DFT results

| crystal | symmetry | system | functional | remark | result |
|---|---|---|---|---|---|
| InGaZnO4 in a low-density amorphous state at 5.24 g/cm³ | - | Zn atom (neighbours O at 1.97, 2.00 and 2.04 Å; H at 1.63 Å; nearest metal Zn at 2.67 Å; 1.63 Å from the defect) at an O vacancy holding two H (charge +2; as one H on metal and a hydroxyl; the missing O was bonded to 2 In and 2 Zn; nearest metals Zn at 1.9 Å, Zn at 2.0 Å, In at 2.3 Å, In at 2.7 Å and Ga at 3.5 Å) | HSE06 ΔSCF on r²SCAN geometries | not checked against measurements; a learned potential made the glass; without the cell's charged background, about 0.2 eV higher per unit of positive charge | core-level Zn 2p binding-energy shift (relative to its element's mean in the defect-free film) 0.64 eV |
| Langmuir–Hinshelwood reaction of TaNI3* with H* yielding TaNI2* and HI* on N-terminated epsilon-TaN(10-11) | - | - | harmonic transition-state theory on optB88-vdW//rev-vdW-DF2 | the same calculation in rev-vdW-DF2 missed its lab check on barriers; the barrier may be too low, as DFT didn't follow the whole path; the saddle is mainly another motion than the bond's breaking | log10 of the forward rate constant in s⁻¹ (200 °C, per site at unit coverages) -12.9; log10 of the forward rate constant in s⁻¹ (300 °C, per site at unit coverages) -8.2; log10 of the forward rate constant in s⁻¹ (400 °C, per site at unit coverages) -4.9; log10 of the backward rate constant in s⁻¹ (300 °C, per site at unit coverages) 6.2 |
| gas-phase dissociative electron attachment e⁻ + Zn(allyl)Cl → Zn(allyl)⁻ + Cl | - | - | r²SCAN-D4//ωB97X-D3(BJ) | not checked against measurements | thermochemical threshold energy at 0 K 3.36 eV |
| amorphous In-Zn oxide (In:Zn = 1:3) | - | O atom (bonded to 2 In and 1 Zn; 3.23 Å from the defect) at an O vacancy (charge 0; the missing O was bonded to 2 In and 2 Zn; nearest metals Zn at 1.6 Å, Zn at 1.8 Å, In at 1.9 Å, In at 2.8 Å and Zn at 2.9 Å) | DFT (r2SCAN) | not checked against measurements; a learned potential made the glass; with the core hole its sign may differ | initial-state O 1s binding-energy shift (relative to its element's mean in the defect-free film) -0.41 eV; initial-state O 1s binding-energy shift (relative to the same atom without the defect) 0.05 eV |
| ruthenium | P63/mmc | Ir on Ru's site at the top of the slip by 1/3[1-100] on (0001) | DFT (r2SCAN) | - | Bader charge of Ir (on the site nearest the fault plane) -0.44 e; distance from Ir to its nearest atom (on the site nearest the fault plane) 2.641 Å; Bader charge of Ir (far from the fault) -0.43 e; distance from Ir to its nearest atom (far from the fault) 2.648 Å; relaxation volume (far from the fault) 0.6 Å³ |
| reaction Al(CH3CH(CH2)CH3)2(dmap)* → Al(CH3CH(CH2)CH3)(dmap)* + CH3CH(CH2)CH3* on Al/Ni-terminated NiAl(110) | - | dmap: 1-dimethylamino-2-propoxide | optB88-vdW//rev-vdW-DF2 | this method puts whole depositions too far uphill | reaction energy (each species adsorbed separately) 0.04 eV |
| amorphous indium gallium zinc oxide with an atomic ratio of In:Ga:Zn = 1:1:4 | - | defect-free | r²SCAN with semicore states | such values missed their lab check; a learned potential made the glass | mean size of the quadrupole coupling C_Q of ¹⁷O (mean over 4 quenched samples) 3.05 MHz; mean size of the quadrupole coupling C_Q of ¹⁷O (lowest of 4 quenched samples) 2.96 MHz; mean size of the quadrupole coupling C_Q of ¹⁷O (highest of 4 quenched samples) 3.10 MHz; scatter (1σ) of the mean size of the quadrupole coupling C_Q of ¹⁷O (over 4 quenched samples) 0.06 MHz; mean size of the quadrupole coupling C_Q of ⁶⁷Zn (mean over 4 quenched samples) 20.5 MHz; mean size of the quadrupole coupling C_Q of ⁶⁷Zn (lowest of 4 quenched samples) 18.8 MHz |
| reaction NH2* → NH* + H* on Si-terminated ZrSi2(021) (axes c < a < b) | - | - | r²SCAN+rVV10//rev-vdW-DF2 | the same calculation in rev-vdW-DF2 missed its lab check | activation barrier from the adsorbed reactant 1.42 eV |
| amorphous SiO2 with 4.1 OH/nm² | - | dichlorobis(cyclopentadienyl)hafnium adsorbed on a full inhibitor layer of (dimethylamino)trimethylsilane (bound by SiMe3(NMe2) + H* → SiC3H9* + C2H7N; 2.8 per nm²), 1.45 nm² cell, gas at 10 Pa | transition-state theory on r²SCAN+rVV10 | not checked against measurements; one patch of a glass that a learned potential made; the slab has a lower form; with estimated vibrations | log10 of the equilibrium fractional coverage by the intact molecule, ignoring reactions (250 °C) -8.6 |
| cyclo[CH(SiH2)CHCHCHCH] adsorbed on Ni/Si-terminated NiSi(111) | - | - | rev-vdW-DF2 | - | net Bader charge on the adsorbate -1.72 e; work function change on adsorption (one adsorbate per 1.16 nm²) -0.45 eV; highest harmonic wavenumber of the adsorbate 3003 cm-1 |
| amorphous Al2O3 surface with 7.2 F atoms per nm² | - | reaction F* + SiMe3(NMe2) → NMe2* + SiMe3F (SiMe3(NMe2) = (dimethylamino)trimethylsilane), 1.11 nm² cell, gas at 10 Pa | transition-state theory on ωB97M-V//r²SCAN+rVV10 | r2SCAN+rVV10 missed its lab check on sticking probabilities; one patch of a glass that a learned potential made; other bonds change too; the slab has a lower form | Arrhenius activation energy of the reaction from the adsorbed state (250 °C) 1.92 eV; log10 of the rate constant of the reaction from the adsorbed state in s⁻¹ (250 °C) -5.2; log10 of the reverse rate constant in s⁻¹ (250 °C) 7.2; log10 of the reaction probability per collision (250 °C) -7.4 |
| Si0.75Ge0.25(110)/SiO2 interface with Si0.75Ge0.25 pseudomorphically strained to Si | - | Si dangling bond (backed by three Si, a centre of the Pb family) near the interface, 0.9 Å into the Si0.75Ge0.25 from interface 1, total charge 0, reaction: Si• + H2 → Si-H + H | RPBE | one path at one site in one model; the released atom ends up bonded, not free; the reactants have a lower arrangement; the same calculation in HSE06 missed its lab check | forward barrier 0.72 eV |
| gas-phase reaction GeMeF3 → GeMeF2 + F | - | - | r²SCAN-D4//PBE0-D3(BJ) | - | bond dissociation enthalpy at 298 K 529.9 kJ/mol |
| bare Co(0001) | - | surface Co atom (bonded to 9 Co, and to O of the adsorbate; 0.2 Å above the adsorbate-free surface's top heavy atom) beside intact adsorbed HCOOH, coverage 1.19 per nm² | r²SCAN+rVV10 | - | shortest bond length Co-Co 2.48 Å; longest bond length Co-Co 2.53 Å; bond length Co-O (to the adsorbate) 2.05 Å |
| C54-titanium disilicide | - | In_Si center | DFT (r2SCAN) | not checked against measurements | relaxation volume 11.2 Å³; slope of the formation energy with tensile biaxial strain in the (001) plane -162 meV/%; slope of the formation energy with tensile strain under uniaxial stress along [100] -79 meV/% |
| dissociation of adsorbed cyclo[CCHCHCHCHCH] into cyclo[CCHCHCCHCH]* and H* on W(110) | - | - | rev-vdW-DF2 | - | C-H distance in the transition state (breaking bond) 1.54 Å; magnitude of the transition state's imaginary frequency (rigid slab) 1216 cm-1; net Bader charge on the adsorbate in the transition state -1.59 e; zero-point correction to the forward barrier -0.18 eV |